First-principles data

Compound  Case  Method  Remark  Result
OH-covered monoclinic HfO2(-111) (2.3 terminal OH nm⁻², 2.3 bridging OH nm⁻²)  band of the C-O stretch of CO bonded to Mo (the lower in wavenumber of 2 such; 2 modes per cell) at the reacting site after the step Mo(CO)6 → Mo(CO)5* + CO, in-plane cell area of 1.3 nm²  r2SCAN+rVV10  such values missed their lab check in r2SCAN+rVV10; the product may have lower forms  harmonic wavenumber of the band's lowest mode 2034 cm-1; harmonic wavenumber of the band's highest mode 2064 cm-1; harmonic wavenumber (as seen by a field normal to the surface) 2034 cm-1; harmonic wavenumber (as seen by a field parallel to the surface) 2050 cm-1
OH-terminated α-cristobalite SiO2(101) with 4.9 single Si-OH groups per nm²  band of the bend of CH bonded to two C and Hf (the 6th highest in wavenumber of 6 such; 3 modes per cell) at the reacting site after the step O-H* + HfCp(NMe2)3 → O-Hf(C5H5)(NMe2)2* + HNMe2, in-plane cell area of 1.6 nm²  r2SCAN+rVV10  such values missed their lab check in r2SCAN+rVV10; the product may have lower forms  harmonic wavenumber of the band's lowest mode 807 cm-1; harmonic wavenumber of the band's highest mode 827 cm-1
otherwise hydrogen-terminated Si(110) surface  band of the Si-H stretch of SiH2 bonded to Ge and Si (2 modes per cell) at the reacting site after the step Si2H6(g) → Si2H5* + H* (at two bonded surface atoms (bare Ge and bare Ge)), in-plane cell area of 1.3 nm²  r2SCAN+rVV10  the product may have lower forms  harmonic wavenumber of the band's lowest mode 2163 cm-1; harmonic wavenumber of the band's highest mode 2185 cm-1; harmonic wavenumber (as seen by a field normal to the surface) 2168 cm-1; harmonic wavenumber (as seen by a field parallel to the surface) 2176 cm-1
Ge(100)-(2×1), with one OH and one H on each dimer, and every OH on the same side of the row  band of the bend of OH bonded to Ge (3 modes per cell) at the reacting site before the step O-H* + Hf(NEtMe)4 → O-Hf(NEtMe)3* + HNEtMe, 1.3 nm² cell  r2SCAN+rVV10  -  harmonic wavenumber of the band's lowest mode 924 cm-1; harmonic wavenumber of the band's highest mode 950 cm-1
hydroxylated (0001) surface of α-Al2O3 at a bridging OH coverage of 15.3 nm⁻²  band of the O-H stretch of weakly hydrogen-bonded OH bonded to two Al and Hf (2 modes per cell) at the reacting site after the step O-H* + O-HfCl3* → (O)2HfCl2* + HCl (earlier: HfCl4 binds at O-H and loses Cl as HCl), in-plane cell area of 1.4 nm²  r2SCAN+rVV10  such values missed their lab check in r2SCAN+rVV10; the product may have lower forms  harmonic wavenumber of the band's lowest mode 3656 cm-1; harmonic wavenumber of the band's highest mode 3677 cm-1; harmonic wavenumber (as seen by a field normal to the surface) 3656 cm-1; harmonic wavenumber (as seen by a field parallel to the surface) 3677 cm-1
β-Si3N4(0001) with 6.0 NH2 and 6.0 NH per nm²  band of the symmetric N-H stretch of NH2 bonded to Si (2 modes per cell) at the reacting site after the step N-H* + Hf(NMe2)4 → N-Hf(NMe2)3* + HNMe2, 1.5 nm² cell  r2SCAN+rVV10  such values missed their lab check in r2SCAN+rVV10; the product may have lower forms  harmonic wavenumber of the band's lowest mode 3482 cm-1; harmonic wavenumber of the band's highest mode 3503 cm-1
AlN(10-10), with one NH2 on each top Al and one H on each top N  band of the rock of NH2 bonded to Al (mixed with the Al-N stretch of NH2 bonded to Al; motion of the slab's own bonds; 4 modes per cell) at the reacting site before the step N-H* + Hf(NEtMe)4 → N-Hf(NEtMe)3* + HNEtMe, 0.9 nm² cell  r2SCAN+rVV10  less sure, as it couples to atoms that were held  harmonic wavenumber of the band's lowest mode 729 cm-1; harmonic wavenumber of the band's highest mode 753 cm-1; harmonic wavenumber (as seen by a field normal to the surface) 742 cm-1; harmonic wavenumber (as seen by a field parallel to the surface) 730 cm-1
amorphous InGaZnO4 with a surface OH density of 6.9 nm⁻²  band of the bend of OH bonded to Ga and In (the 3rd highest in wavenumber of 3 such; 2 modes per cell), in-plane cell area of 1.2 nm²  r2SCAN+rVV10  such values missed their lab check in r2SCAN+rVV10; one small patch, and a learned potential made the glass  harmonic wavenumber of the band's lowest mode 804 cm-1; harmonic wavenumber of the band's highest mode 815 cm-1
clean Mo(110)  band of the in-plane vibration of H bonded to three Mo (mixed with the up-and-down vibration of H bonded to three Mo; 2 modes per cell) at the reacting site after the step NH3 → NH2* + H* (NH3 dissociates at a bond to H), in-plane cell area of 1.1 nm²  r2SCAN+rVV10  such values missed their lab check in r2SCAN+rVV10; the product may have lower forms  harmonic wavenumber of the band's lowest mode 797 cm-1; harmonic wavenumber of the band's highest mode 827 cm-1
H-terminated Si0.5Ge0.5(100)-(2×1) (one H per dimer atom)  band of the rock of CH3 bonded to N (the 3rd highest in wavenumber of 3 such; 6 modes per cell) at the reacting site after the step Si-H* + Hf(NMe2)4 → Si-Hf(NMe2)3* + HNMe2, in-plane cell area of 1.2 nm²  r2SCAN+rVV10  one random arrangement of the alloy; the product may have lower forms  harmonic wavenumber of the band's lowest mode 1078 cm-1; harmonic wavenumber of the band's highest mode 1097 cm-1
GaN(0001), with NH2 on three in four of the top Ga atoms and NH3 on the rest  band of the Ga-N stretch of NH2 bonded to Ga (mixed with the torsion of NH2 bonded to Ga; motion of the slab's own bonds; 10 modes per cell), 1.0 nm² cell  r2SCAN+rVV10  the slab has an unscreened polarization field  harmonic wavenumber of the band's lowest mode 526 cm-1; harmonic wavenumber of the band's highest mode 587 cm-1; harmonic wavenumber (as seen by a field normal to the surface) 587 cm-1; harmonic wavenumber (as seen by a field parallel to the surface) 541 cm-1
hydroxylated tetragonal SrTiO3(001), SrO-ended, with 3.3 OH that bridge two Sr and 3.3 lattice OH per nm²  band of the bend of OH bonded to two Sr and Ti (the lower in wavenumber of 2 such; 4 modes per cell), in-plane cell area of 1.2 nm²  r2SCAN+rVV10  such values missed their lab check in r2SCAN+rVV10; the real surface's full reconstruction is left out  harmonic wavenumber of the band's lowest mode 1063 cm-1; harmonic wavenumber of the band's highest mode 1081 cm-1